Computed values

DFT (PBEsol) predicts that Li2MnFeO4 in P2 (remark: doubtful: it includes the strain energy of another functional's geometry) has a heat of formation of -1.90 eV per atom.

PET-OMat-S+D3(BJ) (machine-learned potential) predicts that HfZrSnSe6 in P3m1 has a heat of formation of -1.02 eV per atom.

PET-OMat-S (machine-learned potential) predicts that CoPt2Cu2 in R3m has a heat of formation of -0.06 eV per atom.

WC predicts that 27R-SiC (remark: doubtful: it includes the strain energy of another functional's geometry) has a heat of formation of -0.26 eV per atom. Measurements on SiC (cubic, beta, F-43m) find a formation enthalpy of -65.3 kJ/mol (298.15 K).

r2SCAN meta-GGA gives PbSi3C2Ge2 in P3m1 (remark: doubtful: it includes the strain energy of another functional's geometry) a heat of formation of 0.19 eV per atom.

WC predicts that ordered Rb0.8Li0.2F in R-3m has a heat of formation of -2.76 eV per atom.

PET-MAD-S 1.6 (machine-learned potential) predicts that Cs2ZrWCl6 in P-3m1 has a heat of formation of -1.56 eV per atom.

SevenNet-l3i5 (machine-learned potential) predicts that SrNb2C2 in P2/m has a heat of formation of 0.12 eV per atom.

r2SCAN meta-GGA gives CoNiSi4 in P4/nmm (remark: doubtful: it includes the strain energy of another functional's geometry) a heat of formation of -0.41 eV per atom.

rSCAN gives NbNi9Al2 in P4/mmm (remark: doubtful: it includes the strain energy of another functional's geometry) a heat of formation of -0.40 eV per atom.

DFT (PBEsol) gives MnFe6Pt2Co in P4mm a heat of formation of -0.04 eV per atom.

PET-OMat-S (machine-learned potential) predicts that MnFeAgGe in F-43m has a heat of formation of 0.26 eV per atom.